| Crystal | Space group | System | Functional | Remark | E_f(q = +1, E_F = E_VBM) [eV] | E_f(q = 0, E_F = E_VBM) [eV] |
|---|---|---|---|---|---|---|
| ordered In0.5Ga0.5N | I-42d, #122 | Si at the Ga position (SiGa), in equilibrium with the competing phases the host would decompose into | r²SCAN with HSE06 band edges | Its formation energy is below zero at every Fermi level, so either the crystal takes up this defect in bulk, or a competing phase that would limit it isn't listed | -1.78 | -0.29 |